According to DFT-r2SCAN, Ge2Si (space group C2) has an atomic volume of 20 Å3/atom.